Formula; Space group; Functional; Result
Sr₄As₂N; I4/mmm; r2SCAN + spin-orbit coupling; orbital moments (spins along c, N) -0.017 μB
Fe₃Rh₄Ir; Pmma; r²SCAN; "field gradient Vzz (Ir) -4.45 ×10²¹ V/m²; field gradient's asymmetry (Ir) 0.64; quadrupole coupling size (Ir) 87.8 MHz; highest NQR line (Ir) 46.9 MHz"